DFT results

[r2SCAN] ZnGd₆Si₂S₁₄ in P3, trigonal: me* = 1.40 m₀
[r2SCAN] IrGdH₆ in R-3m, rhombohedral: me* = 7.90 m₀
[r2SCAN] Ra2AcRuO6 in R-3: me* = 1.10 m₀
[r2SCAN] Pt₂PdZnO₆ in Cmmm, orthorhombic: me* = 2.80 m₀
[r²SCAN+rVV10] NbAg₂KBr₈ in P-1, triclinic: me* = 0.87 m₀
[r²SCAN+U+rVV10] Au₂MnI₄ in I-42m, tetragonal: me* = 0.24 m₀
[r²SCAN+U+rVV10] C7H14MnO12 in P-1: me* = 18.00 m₀
[r2SCAN] BaTbIO6 in P312: me* = 0.61 m₀